Calculated properties

O12 Pb1 Rb2 Te3 [R3̄m] by r²SCAN shifted to the HSE06 gap -> long-wavelength index of refraction 1.89, high-frequency dielectric constant 3.56, index of refraction at 589 nm 1.95, long-wavelength birefringence 0.001, birefringence Δn at 589 nm 0.007, photon energy hν at the 1 per micron onset of direct absorption 3.16 eV